Simulation summary

## Zn2CaCs2Se3S [Cm]
PET-OMat-S (machine-learned potential) results
bulk modulus B0: 24 GPa

## Ga3BP3Sb [P3m1]
PET-OMAD-S (machine-learned potential) results
bulk modulus B0: 78 GPa

## HgCdBe2Te4 [I-4]
PET-OMat-S+D3(BJ) (machine-learned potential) results
bulk modulus B0: 50 GPa

## SrYInSnO6 [R3]
DFT-PBEsol results
bulk modulus B0: 137 GPa

## LaTi2AlC [P4/mmm]
hybrid DFT (HSE06) results
bulk modulus B0: 107 GPa

## AlNb [Cmmm]
DFT (r2SCAN) results
bulk modulus B0: 154 GPa

## Fe2Pd5Pt [I4/mmm]
hybrid DFT (HSE06) results
bulk modulus B0: 191 GPa

## Al2AgCuTe4 [I-4]
PET-OMAD-S (machine-learned potential) results
bulk modulus B0: 52 GPa